DFT results

RbNa₂BiI₆ (space group R3)
functional: r²SCAN+rVV10
V/N: 42.0 Å³ per atom

LuAlO₃ (space group P6₃/mmc)
functional: r2SCAN
V/N: 11.3 Å³ per atom